Pd6Ag2B (space group Fm-3m)
functional: BEEF-vdW
remark: doubtful
near-Fermi-level density of states (DOS, window half-width ≈ 0.2 eV): 0.328 states/eV per atom

TiAuCl6 (space group P-1)
functional: PBEsol+SOC
near-Fermi-level density of states (DOS, window half-width ≈ 0.2 eV): 0.499 states/eV per atom
largest atomic spin magnetic moment: 0.163 μ_B
magnitude of the largest atomic orbital magnetic moment: 0.097 μ_B

Rb2SrIn (space group P4/mmm), on the lattice of Ba2SrIn
functional: HSE06
remark: doubtful
near-Fermi-level density of states (DOS, window half-width ≈ 0.2 eV): 1.193 states/eV per atom
mean Fermi velocity ⟨vF⟩: 2.314 10⁵ m/s

Ni2Nb (space group Immm), +3.6% isotropic strain within the (001) plane
functional: LDA (VWN)
near-Fermi-level density of states (DOS, window half-width ≈ 0.2 eV): 0.753 states/eV per atom
mean Fermi velocity ⟨vF⟩: 3.462 10⁵ m/s